Relaxed structures from a DFT study of AlH3(N(CH3)3) adsorbed on Al-terminated γ-TiAl(110) precovered with 3.7 CH3CH(CH3)O per nm²

They can include metastable forms and reference structures, such as a clean host or a free molecule. Learned potentials proposed many of the starting structures, and made any amorphous part.

A slab (Al49C18H47NO5Ti36), relaxed in rev-vdW-DF2 with the first 48 atoms held:
156
Lattice="12.1905 0 0 -4.0635 11.2331 0 0 0 32.5" pbc="T T F"
Al 0 1.404 6
Al 4.064 1.404 6
Al 8.127 1.404 6
Al 0 4.212 6
Al 4.064 4.212 6
Al 8.127 4.212 6
Al 0 7.021 6
Al 4.064 7.021 6
Al 8.127 7.021 6
Al 0 9.829 6
Al 4.064 9.829 6
Al 8.127 9.829 6
Ti 2.032 0 7.404
Ti 6.095 0 7.404
Ti 10.159 0 7.404
Ti 2.032 2.808 7.404
Ti 6.095 2.808 7.404
Ti 10.159 2.808 7.404
Ti -2.032 5.617 7.404
Ti 2.032 5.617 7.404
Ti 6.095 5.617 7.404
Ti -2.032 8.425 7.404
Ti 2.032 8.425 7.404
Ti 6.095 8.425 7.404
Al 0 1.404 8.808
Al 4.064 1.404 8.808
Al 8.127 1.404 8.808
Al 0 4.212 8.808
Al 4.064 4.212 8.808
Al 8.127 4.212 8.808
Al 0 7.021 8.808
Al 4.064 7.021 8.808
Al 8.127 7.021 8.808
Al 0 9.829 8.808
Al 4.064 9.829 8.808
Al 8.127 9.829 8.808
Ti 2.032 0 10.212
Ti 6.095 0 10.212
Ti 10.159 0 10.212
Ti 2.032 2.808 10.212
Ti 6.095 2.808 10.212
Ti 10.159 2.808 10.212
Ti -2.032 5.617 10.212
Ti 2.032 5.617 10.212
Ti 6.095 5.617 10.212
Ti -2.032 8.425 10.212
Ti 2.032 8.425 10.212
Ti 6.095 8.425 10.212
Al -0.001 1.414 11.623
Al 4.054 1.411 11.63
Al 8.132 1.412 11.629
Al 0.003 4.203 11.608
Al 4.064 4.197 11.618
Al 8.129 4.195 11.617
Al 0 7.034 11.616
Al 4.064 7.034 11.617
Al 8.131 7.027 11.607
Al -0.009 9.823 11.63
Al 4.068 9.821 11.626
Al 8.127 9.818 11.622
Ti 6.087 0.002 12.926
Ti -2.02 5.617 12.913
Ti 2.04 5.61 12.917
Ti 6.107 5.617 12.915
Ti 10.149 2.811 13.049
Ti 6.093 8.416 13.044
Ti -2.08 11.232 12.977
Ti 6.126 11.232 12.985
Ti 2.037 2.808 13.053
Ti 6.092 2.813 13.068
Ti -2.02 8.425 13.055
Ti 2.016 8.417 13.059
Al -0.009 1.398 14.363
Al 4.108 1.411 14.435
Al 8.105 1.434 14.432
Al -0.03 4.186 14.41
Al 4.048 4.207 14.432
Al 8.115 4.216 14.427
Al -0.013 7.021 14.438
Al 4.04 7.026 14.415
Al 8.108 7.047 14.411
Al 0.053 9.823 14.439
Al 4.037 9.788 14.395
Al 8.117 9.831 14.362
O 3.892 0.003 15.741
O 0.108 5.579 15.724
O 4.178 5.634 15.732
O 8.243 5.646 15.716
O 4.041 11.203 15.652
H -2.157 11.103 16.328
H 1.997 5.374 16.556
H -2.063 5.717 16.578
H 6.082 5.662 16.552
C -1.166 11.208 16.814
H 2.78 2.136 16.899
C 0.958 5.493 16.912
C 5.04 5.672 16.913
C 9.078 5.681 16.917
H 0.605 3.357 17.113
H 9.14 3.523 17.127
H 1.176 7.645 17.112
H 5.034 7.837 17.058
H 8.921 7.84 17.101
H -0.985 9.073 17.102
C 4.001 11.082 17.105
H 6.022 0.555 17.184
H 5.008 3.519 17.172
H 6.124 10.66 17.221
H 3.711 10.034 17.314
H 9.77 1.143 17.437
H 7.246 1.827 17.451
C 2.936 1.283 17.579
C 9.453 0.114 17.667
C 6.991 0.774 17.655
C 0.551 4.273 17.723
C 4.781 4.43 17.75
C 8.841 4.408 17.712
C 0.835 6.781 17.706
C 8.755 6.937 17.71
C 4.778 6.961 17.676
C -0.908 9.999 17.693
H 7.777 4.309 17.981
H 7.708 6.933 18.048
H -0.209 6.952 18.011
H 3.719 7.034 17.969
H 3.897 1.413 18.101
H -0.477 4.378 18.102
H 3.729 4.386 18.074
H 0.097 10.047 18.143
H 2.123 1.296 18.324
H -1.655 9.95 18.502
H 1.229 4.148 18.583
H 5.422 4.434 18.647
H 9.43 4.418 18.642
H 1.453 6.727 18.617
H 5.394 6.998 18.588
H 9.404 7.003 18.598
H 6.901 0.646 18.745
H 5.394 11.213 18.76
H 2.504 1.443 20.668
H 3.567 2.869 20.926
H 0.553 2.816 21.051
H 1.581 4.261 21.348
C 3.057 2.022 21.418
C 1.097 3.386 21.815
H 3.801 1.37 21.894
H 0.454 0.265 22.015
N 2.11 2.511 22.447
H 0.388 3.726 22.581
H 3.361 4.132 23.047
Al 1.162 0.892 23.322
C 2.845 3.263 23.49
H 2.436 0.103 23.905
H 3.581 2.599 23.96
H 2.136 3.607 24.253
H 0.213 1.656 24.37

A slab (Al48C15H35O5Ti36), relaxed in rev-vdW-DF2 with the first 48 atoms held:
139
Lattice="12.1905 0 0 -4.0635 11.2331 0 0 0 32.5" pbc="T T F"
Al 0 1.404 6
Al 4.064 1.404 6
Al 8.127 1.404 6
Al 0 4.212 6
Al 4.064 4.212 6
Al 8.127 4.212 6
Al 0 7.021 6
Al 4.064 7.021 6
Al 8.127 7.021 6
Al 0 9.829 6
Al 4.064 9.829 6
Al 8.127 9.829 6
Ti 2.032 0 7.404
Ti 6.095 0 7.404
Ti 10.159 0 7.404
Ti 2.032 2.808 7.404
Ti 6.095 2.808 7.404
Ti 10.159 2.808 7.404
Ti -2.032 5.617 7.404
Ti 2.032 5.617 7.404
Ti 6.095 5.617 7.404
Ti -2.032 8.425 7.404
Ti 2.032 8.425 7.404
Ti 6.095 8.425 7.404
Al 0 1.404 8.808
Al 4.064 1.404 8.808
Al 8.127 1.404 8.808
Al 0 4.212 8.808
Al 4.064 4.212 8.808
Al 8.127 4.212 8.808
Al 0 7.021 8.808
Al 4.064 7.021 8.808
Al 8.127 7.021 8.808
Al 0 9.829 8.808
Al 4.064 9.829 8.808
Al 8.127 9.829 8.808
Ti 2.032 0 10.212
Ti 6.095 0 10.212
Ti 10.159 0 10.212
Ti 2.032 2.808 10.212
Ti 6.095 2.808 10.212
Ti 10.159 2.808 10.212
Ti -2.032 5.617 10.212
Ti 2.032 5.617 10.212
Ti 6.095 5.617 10.212
Ti -2.032 8.425 10.212
Ti 2.032 8.425 10.212
Ti 6.095 8.425 10.212
Al 4.028 1.421 11.592
Al 0.005 4.184 11.606
Al 4.059 4.233 11.578
Al -0.001 7.004 11.589
Al 8.132 7.013 11.616
Al 4.083 7.07 11.613
Al -0.016 9.801 11.592
Al 8.13 9.825 11.63
Al 0.019 1.401 11.662
Al 8.133 1.406 11.701
Al 8.138 4.164 11.657
Al 4.072 9.87 11.662
Ti 5.938 0.011 12.925
Ti -1.993 5.515 12.948
Ti 2.06 5.649 12.867
Ti 6.099 5.636 12.905
Ti 5.95 2.839 13.026
Ti 2.045 2.857 13.036
Ti -1.997 8.362 12.992
Ti 2.021 8.442 13.02
Ti -2.006 11.189 13.016
Ti 6.095 8.503 13.092
Ti 10.254 0.061 13.187
Ti 10.262 2.725 13.253
Al -0.01 9.802 14.329
Al 8.28 9.751 14.323
Al 4.034 1.4 14.351
Al 7.808 1.452 14.401
Al 4.007 4.243 14.405
Al 8.075 4.168 14.437
Al -0.022 7.033 14.383
Al 8.12 7.02 14.378
Al 4.038 7.074 14.415
Al 3.997 9.858 14.403
Al 0.414 1.384 14.485
Al 0.185 4.291 14.46
O 10.808 1.315 14.977
O 7.726 0.021 15.697
O 4.129 5.636 15.712
O 8.207 5.651 15.704
O 0.168 5.75 15.786
C 10.436 1.29 16.4
H 9.361 1.524 16.419
H 6.126 10.361 16.434
H 1.704 11.169 16.37
H 6.06 5.544 16.46
H 10.072 5.577 16.608
H 2.006 6.313 16.561
H -1.174 3.354 16.703
C 2.72 11.187 16.814
C 5.034 5.575 16.863
C 9.021 5.725 16.916
C 1.007 6.048 16.947
H 9.272 7.889 16.89
H 2.805 9.027 16.934
H 4.878 3.416 17.002
C 6.606 11.156 17.021
H 6.813 2.105 17.079
H 5.101 7.728 17.113
H 0.307 8.11 17.052
H 7.683 10.932 17.096
H 0.073 2.163 17.184
C 11.18 2.367 17.16
H 1.534 3.97 17.285
H 8.619 3.641 17.362
C 8.857 7.103 17.542
C 4.755 4.302 17.645
C 2.95 9.902 17.587
C 6.924 1.191 17.683
C 4.86 6.829 17.702
C 0.413 7.226 17.703
H 7.792 7.321 17.719
C 1.114 4.824 17.836
C 8.598 4.618 17.866
H 3.734 4.301 18.047
H 3.969 9.87 18.002
H 6.189 11.153 18.041
H 3.826 6.917 18.072
H -0.578 6.969 18.103
H 7.902 1.215 18.19
H 10.821 2.397 18.201
H 0.125 4.547 18.231
H 7.579 4.791 18.242
H 2.23 9.831 18.417
H 6.137 1.197 18.453
H 5.458 4.208 18.487
H 9.383 7.149 18.509
H 1.067 7.501 18.545
H 5.534 6.799 18.573
H 9.282 4.575 18.729
H 1.77 5.043 18.693
